Computed values

F_O in amorphous In-Ga-Zn-O (In:Ga:Zn = 2:1:2) | HISS (remark: a learned potential made the glass; not checked against measurements) | σ(ΔE_rxn) over sites for filling V_O from ½F2 (q = +2 → +1, EF = EC) 0.62 eV
F on O's site in amorphous InGaZnO4 of low density (4.75 g/cm³) | HISS (remark: a learned potential made the glass; not checked against measurements) | σ(ΔE_rxn) over sites for filling V_O from ½F2 (q = 0 → +1, EF = EC) 0.43 eV
one N atom replacing one O atom in amorphous In-Ga oxide (In:Ga atomic ratio 2:1) | HSE06 (relaxed in HSE06) (remark: a learned potential made the glass; not checked against measurements, and a related check on crystals missed; the sites that gave a value needn't be typical) | σ(ΔE_rxn) over sites for filling V_O from ½N2 (q = 0 → -1, EF = EC) 0.65 eV | σ(ΔE_rxn) over sites for filling V_O from ½N2 (q = +2 → -1, EF = EC) 0.70 eV
one N atom replacing one O atom in amorphous In-Zn oxide (In:Zn atomic ratio 2:1) | DD-PBE0 (remark: a learned potential made the glass; not checked against measurements, and a related check on crystals missed; the sites that gave a value needn't be typical) | σ(ΔE_rxn) over sites for filling V_O from ½N2 (q = 0 → -1, EF = EC) 0.60 eV
Cl_O in amorphous In-Ga-Zn-O (In:Ga:Zn = 4:2:3) | HSE06 (relaxed in HSE06) (remark: a learned potential made the glass; not checked against measurements) | σ(ΔE_rxn) over sites for filling V_O from ½Cl2 (q = 0 → +1, EF = EC) 0.20 eV | σ(ΔE_rxn) over sites for filling V_O from ½Cl2 (q = +2 → +1, EF = EC) 0.40 eV
Cl on O's site in amorphous In-Ga-Zn oxide (In:Ga:Zn = 1:3:6) | DFT-r2SCAN (remark: a learned potential made the glass; not checked against measurements) | σ(ΔE_rxn) over sites for filling V_O from ½Cl2 (q = 0 → +1, EF = EC) 0.74 eV | σ(ΔE_rxn) over sites for filling V_O from ½Cl2 (q = +2 → +1, EF = EC) 0.56 eV
F_O in amorphous In-Ga-Zn-O (In:Ga:Zn = 1:3:2) | DFT-r2SCAN (remark: a learned potential made the glass; not checked against measurements) | σ(ΔE_rxn) over sites for filling V_O from ½F2 (q = 0 → +1, EF = EC) 0.30 eV | σ(ΔE_rxn) over sites for filling V_O from ½F2 (q = +2 → +1, EF = EC) 0.64 eV
F_O in amorphous In-Ga-Zn-O (In:Ga:Zn = 1:1:2) | DFT-r2SCAN (remark: a learned potential made the glass; not checked against measurements) | σ(ΔE_rxn) over sites for filling V_O from ½F2 (q = 0 → +1, EF = EC) 0.36 eV | σ(ΔE_rxn) over sites for filling V_O from ½F2 (q = +2 → +1, EF = EC) 0.48 eV
Cl on O's site in amorphous In-Ga-Zn oxide (In:Ga:Zn = 5:1:6) | DFT-HSE06 (remark: a learned potential made the glass; not checked against measurements) | σ(ΔE_rxn) over sites for filling V_O from ½Cl2 (q = 0 → +1, EF = EC) 0.52 eV | σ(ΔE_rxn) over sites for filling V_O from ½Cl2 (q = +2 → +1, EF = EC) 0.28 eV
Cl on O's site in amorphous In-Ga oxide (In:Ga = 3:1) | HISS (remark: a learned potential made the glass; not checked against measurements; the sites that gave a value needn't be typical) | σ(ΔE_rxn) over sites for filling V_O from ½Cl2 (q = 0 → +1, EF = EC) 0.46 eV
F_O in amorphous In-Ga-Zn-O (In:Ga:Zn = 2:1:1) | DFT-r2SCAN (remark: a learned potential made the glass; not checked against measurements) | σ(ΔE_rxn) over sites for filling V_O from ½F2 (q = 0 → +1, EF = EC) 0.28 eV | σ(ΔE_rxn) over sites for filling V_O from ½F2 (q = +2 → +1, EF = EC) 0.39 eV
one F atom replacing one O atom in amorphous In-Zn oxide (In:Zn atomic ratio 1:3) | DFT-r2SCAN (remark: a learned potential made the glass; not checked against measurements; the sites that gave a value needn't be typical) | σ(ΔE_rxn) over sites for filling V_O from ½F2 (q = 0 → +1, EF = EC) 0.31 eV | σ(ΔE_rxn) over sites for filling V_O from ½F2 (q = +2 → +1, EF = EC) 0.39 eV
F_O in amorphous In-Ga-Zn-O (In:Ga:Zn = 1:4:1) | DFT-r2SCAN (remark: a learned potential made the glass; not checked against measurements) | σ(ΔE_rxn) over sites for filling V_O from ½F2 (q = 0 → +1, EF = EC) 0.46 eV | σ(ΔE_rxn) over sites for filling V_O from ½F2 (q = +2 → +1, EF = EC) 0.47 eV
one F atom replacing one O atom in amorphous In-Ga oxide (In:Ga atomic ratio 1:2) | HSE06 (relaxed in HSE06) (remark: a learned potential made the glass; not checked against measurements) | σ(ΔE_rxn) over sites for filling V_O from ½F2 (q = 0 → +1, EF = EC) 0.50 eV | σ(ΔE_rxn) over sites for filling V_O from ½F2 (q = +2 → +1, EF = EC) 0.67 eV
Cl_O in amorphous In-Ga-Zn-O (In:Ga:Zn = 4:1:1) | HSE06 (relaxed in HSE06) (remark: a learned potential made the glass; not checked against measurements; the sites that gave a value needn't be typical) | σ(ΔE_rxn) over sites for filling V_O from ½Cl2 (q = +2 → +1, EF = EC) 0.69 eV
one N atom replacing one O atom in amorphous Ga-Zn oxide (Ga:Zn atomic ratio 1:5) | HSE06 (relaxed in HSE06) (remark: a learned potential made the glass; not checked against measurements, and a related check on crystals missed) | σ(ΔE_rxn) over sites for filling V_O from ½N2 (q = 0 → -1, EF = EC) 0.47 eV | σ(ΔE_rxn) over sites for filling V_O from ½N2 (q = +2 → -1, EF = EC) 0.85 eV
Cl_O in amorphous In-Ga-Zn-O (In:Ga:Zn = 1:2:1) | DFT-r2SCAN (remark: a learned potential made the glass; not checked against measurements; the sites that gave a value needn't be typical) | σ(ΔE_rxn) over sites for filling V_O from ½Cl2 (q = 0 → +1, EF = EC) 0.58 eV | σ(ΔE_rxn) over sites for filling V_O from ½Cl2 (q = +2 → +1, EF = EC) 0.55 eV
F_O in amorphous In-Ga-Zn-O (In:Ga:Zn = 1:1:4) | DFT-r2SCAN (remark: a learned potential made the glass; not checked against measurements; the sites that gave a value needn't be typical) | σ(ΔE_rxn) over sites for filling V_O from ½F2 (q = 0 → +1, EF = EC) 0.29 eV | σ(ΔE_rxn) over sites for filling V_O from ½F2 (q = +2 → +1, EF = EC) 0.16 eV
Cl_O in a-Ga2O3 | HISS (remark: a learned potential made the glass; not checked against measurements) | σ(ΔE_rxn) over sites for filling V_O from ½Cl2 (q = 0 → +1, EF = EC) 0.47 eV | σ(ΔE_rxn) over sites for filling V_O from ½Cl2 (q = +2 → +1, EF = EC) 1.07 eV
one Cl atom replacing one O atom in amorphous In-Ga oxide (In:Ga atomic ratio 1:1) | DFT-r2SCAN (remark: a learned potential made the glass; not checked against measurements; the sites that gave a value needn't be typical) | σ(ΔE_rxn) over sites for filling V_O from ½Cl2 (q = 0 → +1, EF = EC) 0.52 eV
N on O's site in amorphous In-Ga-Zn oxide (In:Ga:Zn = 2:1:3) | HISS (remark: a learned potential made the glass; not checked against measurements, and a related check on crystals missed; the sites that gave a value needn't be typical) | σ(ΔE_rxn) over sites for filling V_O from ½N2 (q = 0 → -1, EF = EC) 0.51 eV | σ(ΔE_rxn) over sites for filling V_O from ½N2 (q = +2 → -1, EF = EC) 0.75 eV
Cl_O in amorphous In-Ga-Zn-O (In:Ga:Zn = 5:1:3) | DFT-r2SCAN (remark: a learned potential made the glass; not checked against measurements; the sites that gave a value needn't be typical) | σ(ΔE_rxn) over sites for filling V_O from ½Cl2 (q = 0 → +1, EF = EC) 0.57 eV | σ(ΔE_rxn) over sites for filling V_O from ½Cl2 (q = +2 → +1, EF = EC) 0.81 eV
one F atom replacing one O atom in amorphous In-Zn oxide (In:Zn atomic ratio 1:2) | DFT-r2SCAN (remark: a learned potential made the glass; not checked against measurements; the sites that gave a value needn't be typical) | σ(ΔE_rxn) over sites for filling V_O from ½F2 (q = 0 → +1, EF = EC) 0.40 eV
Cl_O in amorphous In-Ga-Zn-O (In:Ga:Zn = 2:3:1) | HISS (remark: a learned potential made the glass; not checked against measurements; the sites that gave a value needn't be typical) | σ(ΔE_rxn) over sites for filling V_O from ½Cl2 (q = 0 → +1, EF = EC) 0.60 eV | σ(ΔE_rxn) over sites for filling V_O from ½Cl2 (q = +2 → +1, EF = EC) 0.74 eV